Calculated properties

## Na₂MgSnS₄ (C2)
r2SCAN+rVV10 results
frequency of the lowest-lying optical mode: 90 cm⁻¹
highest Γ-point phonon frequency including LO–TO splitting: 429 cm⁻¹